Simulation summary

| Compound | Space group | Functional | Result |
|---|---|---|---|
| UPu2N4 | Pbam | DFT-r2SCAN | mean Bader basin volume (U) 15.3 Å³; mean Bader basin volume (Pu) 17.9 Å³; mean Bader basin volume (N) 13.0 Å³ |
| BaSc2Bi2O | P4/mmm | r2SCAN+rVV10 | mean Bader basin volume (Ba) 29.0 Å³; mean Bader basin volume (Sc) 11.4 Å³; mean Bader basin volume (Bi) 43.7 Å³; mean Bader basin volume (O) 15.7 Å³ |